Simulation summary

Task: estimate the r2SCAN+U+rVV10 result for VK<sub>2</sub>I<sub>5</sub> (space group C2, monoclinic).
Answer: formation energy -1.05 eV per atom

Q: What does r2SCAN+rVV10 give for La<sub>4</sub>N<sub>2</sub>SeS<sub>2</sub> (space group C2/m, monoclinic)?
A: The distance to the next valence band is 0.40 eV.

Task: estimate the r2SCAN+rVV10 result for AuSrBa (space group I4mm, tetragonal).
Answer: quadrupole coupling size (Sr) 11.8 MHz and highest NQR line (Sr) 1.96 MHz

Q: What does r²SCAN give for CdScO<sub>5</sub>As (space group C2/c, monoclinic)?
A: The distance to the next valence band is 0.03 eV.

Q: What does r2SCAN+rVV10 give for Bi<sub>3</sub>AsTe<sub>3</sub> (space group P2<sub>1</sub>/m, monoclinic)?
A: The bulk over shear modulus is 1.57, the longitudinal sound speed is 2.63 km/s, the transverse sound speed is 1.54 km/s, the mean sound speed is 1.71 km/s, the Debye temperature is 158 K and the minimum lattice thermal conductivity is 0.31 W/(m K).

Q: What does r2SCAN+rVV10 give for C16H13FN2O6 (space group P21)?
A: The nearest neighbours (H–N) is 1.03 Å, the nearest neighbours (C–H) is 1.08 Å, the nearest neighbours (C–O) is 1.21 Å, the nearest neighbours (C–F) is 1.34 Å, the nearest neighbours (C–C) is 1.35 Å and the nearest neighbours (C–N) is 1.37 Å.

Task: estimate the r²SCAN result for Sr2Pd12Ga7 (space group P-6).
Answer: nearest neighbours (Pd–Ga) 2.45 Å, nearest neighbours (Sr–Pd) 3.21 Å and nearest neighbours (Sr–Ga) 3.29 Å

Q: What does r²SCAN give for Ag<sub>6</sub>YGe<sub>2</sub> (space group P4/mmm, tetragonal)?
A: The field gradient Vzz (Y) is 3.38 ×10²¹ V/m², the field gradient's asymmetry (Y) is 0.00, the field gradient Vzz (Ge) is 5.91 ×10²¹ V/m², the field gradient's asymmetry (Ge) is 0.00, the quadrupole coupling size (Ge) is 28.0 MHz and the highest NQR line (Ge) is 4.67 MHz.